Task: estimate the r2SCAN shifted to the HSE06 gap result for CrBe2 in P63/mmc.
Answer: computed absorption onset relative to the band gap 0.19 eV, direct absorption onset at α = 10 μm⁻¹ 1.33 eV, direct optical absorption coefficient α at λ = 589 nm 28 per μm and η_max of an ideal 0.5 μm thick solar cell (direct transitions only) 26.5 %